Simulation summary

DFT (PBEsol) gives tetragonal Ga6P2As3Sb [P-4m2] (+1% isotropic strain within the (001) plane) a lowest optical phonon frequency at Γ (imaginary shown as negative) of 46.41 cm⁻¹.

DFT (PBEsol) predicts that TaNb6Pd [I4/mmm] has a lowest optical phonon frequency at Γ (imaginary shown as negative) of 110.7 cm⁻¹, a phonon contribution to the basal-plane electrical resistivity at 300 K of 21.07 μΩ cm, a c-axis electron-phonon resistivity at 300 K of 40.84 μΩ cm, an electron-phonon coupling strength λ of 0.541 and a conduction-electron mean free path at 300 K of 4.505 nm.

SOGGA gives rhombohedral NiAlO3 [R-3] a magnetization M of 0.20 Bohr magnetons per atom.

r2SCAN+rVV10 predicts that cubic TiNi2 [Fd-3m] has a ΔEf of -0.35 eV/atom.

DFT (PBEsol) gives tetragonal InGa6AlN8 [P-42m] (remark: without LO-TO splitting) a highest-frequency Γ mode without LO–TO splitting of 723 cm⁻¹.

HSE06 hybrid DFT predicts that rhombohedral VMo4 [R-3m] has a near-Fermi-level density of states (DOS, window half-width ≈ 0.2 eV) of 0.401 states/eV per atom, a Hill shear modulus of 126.8 GPa, a VRH-averaged elastic modulus E of 330.0 GPa, an elastic stiffness constant C11 of 436.8 GPa, an elastic stiffness constant C12 of 178.2 GPa and an elastic stiffness constant C13 of 211.0 GPa.

DFT-LDA gives orthorhombic Sr2IrRuFe2Sn4 [C222] a near-Fermi-level density of states (DOS, window half-width ≈ 0.2 eV) of 1.071 states/eV per atom, an electron spin polarization in an energy window around EF of -58.14 % and a max. atomic spin moment ms of 1.728 μB.

DFT (PBEsol) gives rhombohedral FrBe2BO3F2 [R32] (remark: without LO-TO splitting) a highest-frequency Γ mode without LO–TO splitting of 1280 cm⁻¹.

HSE12s+SOC predicts that orthorhombic Ti4Ru3Al [Pmmm] has a near-Fermi-level density of states (DOS, window half-width ≈ 0.2 eV) of 0.349 states/eV per atom.

DFT-LDA predicts that AlNbO4 [Cmmm] (-3% uniaxial strain along [100]) has an atomic volume of 9.8 A^3/atom.

optB88-vdW predicts that tetragonal CaCo2SiSb [I4mm] (-1.2% isotropic strain within the (001) plane) has a computed energy band gap of 0.00 eV.

EAM (force field) predicts that orthorhombic FePd2Pt [Fmmm] has a maximum zone-centre phonon frequency ω_max of the modelled cell of 236.9 cm⁻¹.

DFT (PBEsol) predicts that β-cobalt(II) pyroarsenate (pressurized to 10 GPa) (remark: without LO-TO splitting) has a highest-frequency Γ mode without LO–TO splitting of 985 cm⁻¹.

r2SCAN meta-GGA gives tetragonal Na2MgSiS4 [I-42m] an a-axis lattice constant of 7.193 angstrom, a lattice constant c of 6.246 angstrom, a mass density of 2.329 g/cm³, an average nearest-neighbor distance ⟨dNN⟩ of 2.395 angstrom and a mean nearest-neighbour (NN) distance of sodium for a coordination number of 14 of 3.251 angstrom.

HSEsol predicts that orthorhombic TaRuIrAl [Pmmm] has a computed energy band gap of 0.00 eV.

r2SCAN meta-GGA predicts that orthorhombic Mg2RuGa [Imm2] has an electron-phonon coupling strength λ of 0.265 and a conduction-electron mean free path at 300 K of 10.29 nm.